Simulation summary

[r²SCAN with HSE06's shift] amorphous Ge44As26Se20Te10 (remark: a learned potential made the glass; this method failed a lab check: Tauc gap, between like materials): calculated optical band gap Eg from the Tauc plot = 0.529 eV
[r²SCAN with HSE06's shift] amorphous SbSe (atomic ratio Sb:Se = 25:75): calculated optical band gap Eg from the Tauc plot = 1.456 eV, refractive index (1550 nm) = 2.925